{"formula": "thermal ALD of ruthenium on (101̄1)-oriented ruthenium by sequential exposure to Ru(dmpd)2 and H₂", "case": "doses: 10 Pa for 2 s then 100 Pa for 10 s, with 5 s purges, dmpd: 2,4-dimethylpentadienyl", "xc": "a mean-field microkinetic model on r2SCAN+rVV10//rev-vdW-DF2 (worse than guessing on published processes)", "remark": "this model missed its lab check; the model has no sink for the precursor's carbon, so any that stays limits growth; self-limited growth, with solid C favoured", "net Ru growth per cycle (300 °C) [atoms/nm²]": 0.20, "net Ru growth per cycle (400 °C) [atoms/nm²]": 0.46}
{"formula": "thermal ALD of RuAl on Al-terminated RuAl(100) from Ru(EtCp)2, then Al(CH3CH(CH2)CH3)3", "case": "doses: 10 Pa for 2 s then 100 Pa for 10 s, with 5 s purges", "xc": "a mean-field microkinetic model on optB88-vdW//rev-vdW-DF2 (worse than guessing on published processes)", "remark": "this model missed its lab check; depends on steps whose barriers are unknown; the model has no sink for the precursor's carbon, so any that stays limits growth; the cycles deposit an excess of the co-reactant's metal; the co-reactant alone keeps depositing its own metal", "net Ru growth per cycle (400 °C) [atoms/nm²]": 0.00}